Simulation summary

With r²SCAN, we obtain for the bcc W Σ3 (112)[1-10] coherent twin boundary with H at the boundary (interstitial solute, areal density 1.36 nm⁻²) a minimum H-W distance of 1.96 Å, a Bader-analysis charge state of the hydrogen solute (negative = electrons gained) of -0.49 e and an expansion normal to the boundary relative to the clean boundary of 0.02 Å.